crystal, symmetry, system, theory, remark, result
Mo4Ag3, No. 69, -, DFT-PBEsol, -, volume 15.8 A^3/atom
Hf4IrZn3, No. 47, -, DFT-PBEsol, -, formation enthalpy -0.39 eV per atom
Zr4Pt7Ge6, No. 229, -, DFT-r2SCAN, -, crystal density 12.51 g/cc; average nearest-neighbor distance 2.678 Å; a-axis lattice constant 8.316 Å; average distance from the Pt site to its first coordination shell 2.600 Å
americium oxychloride, No. 129, +2.25% axial strain along [110] at fixed cross-section, AM05+U, -, net spin moment 2.00 μ_B/atom
Cr2FeGaN, P4/mmm, -, DFT-r2SCAN, doubtful, Voigt–Reuss–Hill shear modulus 58.69 GPa; Young's modulus (Voigt–Reuss–Hill average) 147.3 GPa; C11 168.9 GPa; C12 29.39 GPa; C13 64.54 GPa; C33 294.9 GPa
VCo2Pt, No. 123, -, RPA@PBEsol, doubtful: it includes the strain energy of another functional's geometry, formation enthalpy -0.32 eV per atom
LiCr2IO6, No. 146, -, DFT-HSE06, -, net spin moment 0.00 μ_B/atom
KOsOBr4, No. 12, -0.8% uniaxial deformation along [001], r2SCAN+D3(BJ), -, a-axis lattice constant 13.04 Å; b-axis lattice constant 3.706 Å; cell length c 7.629 Å; crystal density 5.340 g/cc; average nearest-neighbor distance 2.429 Å; smallest first-neighbour distance of bromine 2.497 Å
HgZn2S2Se, No. 160, -, PET-OMAD-S+D3(BJ) (machine-learned potential), -, C44 16.59 GPa; ν (Hill average) 0.357; longitudinal acoustic velocity (polycrystalline average) 3.986 km s⁻¹; vt (polycrystal) 1.878 km s⁻¹; Debye temperature (elastic) 226.6 K
RhPd2Pt2, C2/m, -, DFT-PBEsol, -, volume 14.5 A^3/atom
Ir7Sn, No. 225, +2.4% axial strain along [110] at fixed cross-section, DFT-r2SCAN, -, density of states within about 0.2 eV of the Fermi energy 0.776 states/eV per atom; strain energy 14.33 meV per atom; uniaxial tensile stress (negative in compression) 12.42 GPa
Heusler MnCo2Si, -, -, PBEsol+DMFT, -, max. long-lived d moment (PM state) 3.275 Bohr magnetons; largest instantaneous d-shell magnetic moment 3.479 Bohr magnetons
V2Pt3, Immm, -, DFT-r2SCAN, -, a-axis lattice constant 2.710 Å; b-axis lattice constant 3.826 Å; cell length c 13.82 Å; crystal density 15.92 g/cc; average nearest-neighbor distance 2.663 Å; smallest first-neighbour distance of platinum 2.656 Å
strontium aluminum niobate, No. 225, -1.5% (001) biaxial strain, DFT-r2SCAN, doubtful, direction-averaged hole mass mh (harmonic mean) 1.171 m₀
Sc4ZrN5, I4/m, -, DFT-PBEsol, -, volume 11.2 A^3/atom
Sr3GeO, Pnma, at 2 GPa, DFT-HSE06, -, calculated Eg (direct) 0.774 eV; median optical excitation energy 2.878 eV